DFT-r2SCAN run on BaCa2Al2Ge2 (Immm) finished: average QTAIM charge of Ba = 1.11 e, average QTAIM charge of Ca = 1.38 e, average QTAIM charge of Al = 0.35 e, average QTAIM charge of Ge = -2.29 e
DFT-r2SCAN run on BiO2 (Pnna) finished: average QTAIM charge of Bi = 2.32 e, average QTAIM charge of O = -1.16 e
DFT-r2SCAN run on SrSnF4 (P4/mmm) finished: average QTAIM charge of Sr = 1.72 e, average QTAIM charge of Sn = 1.67 e, average QTAIM charge of F = -0.85 e
r²SCAN+rVV10 run on C12H14N2O4Zn (P-1) finished: average QTAIM charge of N = -0.65 e, average QTAIM charge of H = 0.09 e, average QTAIM charge of Zn = 1.37 e, average QTAIM charge of C = 0.30 e, average QTAIM charge of O = -1.23 e
DFT-r2SCAN run on CoRh3Pt2 (C2/m) finished: average QTAIM charge of Co = 0.60 e, average QTAIM charge of Rh = 0.02 e, average QTAIM charge of Pt = -0.33 e
DFT-r2SCAN run on Ca2Mg3Zn4 (C2/m) finished: average QTAIM charge of Ca = 1.29 e, average QTAIM charge of Mg = 1.23 e, average QTAIM charge of Zn = -1.57 e
DFT-r2SCAN run on LaNbSn (P4/nmm) finished: average QTAIM charge of La = 1.18 e, average QTAIM charge of Nb = 0.36 e, average QTAIM charge of Sn = -1.54 e
r²SCAN+rVV10 run on K7O2Cl3 (I4/mmm) finished: average QTAIM charge of K = 0.81 e, average QTAIM charge of O = -1.51 e, average QTAIM charge of Cl = -0.87 e
DFT-r2SCAN run on ScNiAs2 (I4/mmm) finished: average QTAIM charge of Sc = 1.61 e, average QTAIM charge of Ni = -0.02 e, average QTAIM charge of As = -0.79 e
DFT-r2SCAN run on Ba3Sc2TeO9 (P6_3mc) finished: average QTAIM charge of Ba = 1.60 e, average QTAIM charge of Sc = 2.05 e, average QTAIM charge of Te = 3.37 e, average QTAIM charge of O = -1.37 e
r²SCAN+U run on TlCoScF6 (C2/m) finished: average QTAIM charge of Tl = 0.90 e, average QTAIM charge of Co = 1.56 e, average QTAIM charge of Sc = 2.25 e, average QTAIM charge of F = -0.79 e
DFT-r2SCAN run on TbCl2F (C2/c) finished: average QTAIM charge of Tb = 2.26 e, average QTAIM charge of Cl = -0.73 e, average QTAIM charge of F = -0.79 e
DFT-r2SCAN run on ordered In0.5Al0.5N (I-42d) finished: average QTAIM charge of In = 1.52 e, average QTAIM charge of Al = 2.48 e, average QTAIM charge of N = -2.00 e
DFT-r2SCAN run on Ta3CoAl2N (Fd-3m) finished: average QTAIM charge of Ta = 0.81 e, average QTAIM charge of Co = -2.64 e, average QTAIM charge of Al = 1.04 e, average QTAIM charge of N = -1.87 e
DFT-r2SCAN run on La2Ni2GeP (P-6m2) finished: average QTAIM charge of La = 1.54 e, average QTAIM charge of Ni = -0.45 e, average QTAIM charge of Ge = -0.92 e, average QTAIM charge of P = -1.26 e
DFT-r2SCAN run on CaYCu2Ge2 (P-3m1) finished: average QTAIM charge of Ca = 1.42 e, average QTAIM charge of Y = 1.76 e, average QTAIM charge of Cu = -0.47 e, average QTAIM charge of Ge = -1.12 e